Simulation summary

## Rh2NiGe (Fm-3m), (110) surface, 6.2 Å film
vdW-DF-C09 results
remark: doubtful: it includes the strain energy of another functional's geometry
surface energy γ: 2.07 J m⁻²

## tetragonal LaSc2Ni (#123), (110) surface, 6.9 Å thick film
PBEsol results
surface energy γ: 1.16 J m⁻²

## tetragonal V5Al4 (#139), (110) surface, 12.2 Å thick film
r2SCAN+D3(BJ) results
remark: doubtful: it includes the strain energy of another functional's geometry
surface energy γ: 2.27 J m⁻²

## monoclinic MgFeF4 (#15), (001) surface, 5.3 Å thick film
r²SCAN results
surface energy γ: 0.72 J m⁻²

## hexagonal Ti2RuAl3 (#194), (10-10) surface, 8.8 Å thick film
PBEsol results
surface energy γ: 1.68 J m⁻²

## Ta2NbMo8 (C2/m), (100) surface, 7.8 Å film
HSE12s results
remark: doubtful: it includes the strain energy of another functional's geometry
surface energy γ: 3.67 J m⁻²

## Pb2SnS2Te (P-3m1), (11-20) surface, 4.3 Å film
LAK results
remark: doubtful: it includes the strain energy of another functional's geometry
surface energy γ: 0.09 J m⁻²

## monoclinic Sr3Au2Ga4 (#12), (010) surface, 6.7 Å thick film
HSEsol results
remark: doubtful: it includes the strain energy of another functional's geometry
surface energy γ: 0.92 J m⁻²